At the PET-MAD-S 1.6 (machine-learned potential) level, BiSnAu$_{6}$ in Pmm2 (remark: doubtful: it relaxed to a cell whose proportions differ from the given one's by over 8%; without LO-TO splitting) shows a maximum zone-center phonon frequency (no LO-TO splitting) of 132 cm^-1.
At the HSE06 hybrid DFT level, GaAgBa$_{4}$O$_{6}$ in Cmcm (under 20 GPa) shows a calculated E$_{g}$^dir of 3.262 eV.
According to DFT (PBEsol), ZnHg$_{2}$Cd$_{3}$Se$_{6}$ in P3m1 (constrained to the Cd$_{3}$Hg$_{2}$ZnS$_{6}$ lattice) has a ⟨d$_{NN}$⟩ of 2.480 angstrom and a ⟨d$_{NN}$⟩ (Se site, 4-fold coordination) of 2.502 angstrom.
According to HSE12s, Cd$_{4}$Au$_{3}$ in I4/mmm has a volume of 19.6 Å3/atom.
According to PET-MAD-S 1.6 (machine-learned potential), Ag$_{3}$K$_{2}$FrSb$_{2}$ in R$\bar{3}$m has an elastic modulus C$_{44}$ of 14.62 GPa, a ν$_{H}$ of 0.280, a longitudinal acoustic velocity (polycrystalline average) of 2.524 km s⁻¹, a transverse elastic wave velocity in the polycrystal of 1.394 km s⁻¹ and a Debye temperature from elastic constants of 143.1 K.
According to MACE-MPA-0+D3(BJ) (machine-learned potential), Ca3SiO in Imma (+2% uniaxial strain along [100]) has a strain energy of 2.785 meV atom⁻¹ and a uniaxial stress (+ tensile, − compressive) of 2.114 GPa.
According to LAK, CaSb in P6$_{3}$/mmc (biaxial ε$_{∥}$ = +3%, (0001) plane) (remark: doubtful: the k-mesh, or the interpolation on it, may be too coarse) has a volume of 35.1 Å3/atom.
According to r2SCAN meta-GGA, In$_{2}$YbO$_{4}$ in C2/m has an electron effective mass m* of 0.26 mₑ.
According to r2SCAN meta-GGA, Mg5Ag3 in Cmmm has a formation enthalpy of -0.16 eV atom⁻¹.
According to DFT (PBEsol), CuIrMoW in Pmm2 (under 5 GPa) has a density of states within about 0.2 eV of the Fermi energy of 0.659 states/eV per atom and a Fermi velocity averaged over the Fermi surface of 4.152 10⁵ m/s.
At the r2SCAN meta-GGA level, V3Pd2Pt in P4/mmm (+0.8% uniaxial strain along [110]) shows an a-axis lattice constant of 2.677 angstrom, a c of 11.68 angstrom, a density of 11.13 g/cm^3, a ⟨d$_{NN}$⟩ of 2.677 angstrom, a shortest V–X distance (X in the first shell) of 2.677 angstrom and a longest V–neighbour distance in the first coordination sphere of 2.727 angstrom.
At the DFT-LDA level, In2Se5 in Cc (-3% uniaxial strain along [100]) shows an electron effective mass m* of 0.26 mₑ.
According to r2SCAN meta-GGA, InAgAuPd in F$\bar{4}$3m has a formation enthalpy of -0.25 eV atom⁻¹.
According to MACE-MPA-0 (machine-learned potential), Hg$_{2}$Mn$_{2}$SeTe$_{3}$ in Cm has a lowest zone-center optical phonon frequency (negative if imaginary) of 19.59 cm^-1.
According to r2SCAN meta-GGA, Li3AuI4 in Amm2 has a calculated E$_{g}$^dir of 1.989 eV.
At the PET-OMat-S (machine-learned potential) level, ScPd5In2 in I4/mmm shows an incompressibility of 127 GPa.
At the MACE-MPA-0 (machine-learned potential) level, Cd$_{2}$HgS$_{2}$Se in I4mm shows a polycrystalline shear modulus in the Voigt-Reuss-Hill approximation of 24.76 GPa, a Hill Young's modulus E$_{H}$ of 65.83 GPa, an elastic modulus C$_{11}$ of 98.42 GPa, an elastic modulus C$_{12}$ of 47.67 GPa, an elastic modulus C$_{13}$ of 48.17 GPa and an elastic modulus C$_{33}$ of 93.03 GPa.
According to AM05, AlCo$_{4}$Ti$_{5}$ in P4/mmm has a highest spin magnetic moment among all atomic sites of 0.488 μ_B.
As measured, unstrained InP (F-43m) has a band gap of 1.29 eV (298 K). According to MS2, NaCl-type InP (biaxial ε$_{∥}$ = -1%, (001) plane) has a calculated E$_{g}$ of 0.00 eV.
At the r2SCAN meta-GGA level, HgMg$_{5}$S$_{4}$Se$_{2}$ in P3m1 (biaxial ε$_{∥}$ = -3%, (11$\bar{2}$0) plane) shows an electron effective mass m* of 0.26 mₑ.
According to GW (G0W0 from HSE06), TaBiBa$_{2}$O$_{6}$ in C2/m (+0.75% [001] uniaxial strain) has a lowest photon energy hν with α ≥ 10 μm⁻¹ of 4.475 eV, a reflectance at 589 nm of 14.39 %, a real refractive index (589 nm) of 2.223, an extinction coefficient at 589 nm of 0.000, a real refractive index (193 nm) of 2.802 and an extinction coefficient at 193 nm of 1.280.
At the DD-r2SCANH level, AlScAgLiS$_{4}$ in I$\bar{4}$ shows a calculated E$_{g}$ of 4.14 eV.
At the MACE-MPA-0+D3(BJ) (machine-learned potential) level, CO$_{2}$-III in Cmce shows a formation enthalpy of -1.51 eV atom⁻¹.
At the PET-MAD-S 1.6 (machine-learned potential) level, Bi$_{3}$SbS$_{3}$ in P2$_{1}$/m (biaxial ε$_{∥}$ = -1%, (100) plane) shows a strain energy of 1.477 meV atom⁻¹ and an average in-plane stress (tensile positive) of -0.679 GPa.